Simulation summary

the (1 0 0) Pd₂Si₂Y surface in I4/mmm (8.2-Å-thick slab) was studied in DFT (r2SCAN), where its E_vac − E_F equals 4.33 eV.